Computed values

PBEsol+DMFT at 600 K with a fixed double counting, paramagnetic gives SmCoGe (#129) (double counting: fixed, bands: pbesol, kelvin: 600) (remark: 4f levels left out; 4f moments left out) an Eg (DMFT, paramagnetic) of 0.0 eV, a mass renormalisation factor within DMFT of 2.00, a DMFT electronic specific heat coefficient per formula unit of 18.1 mJ/(mol K²), a maximum single-axis long-lived local moment of the paramagnetic phase from DMFT of 0.57 Bohr magnetons and a largest instantaneous local magnetic moment along one axis from DMFT of 1.51 Bohr magnetons.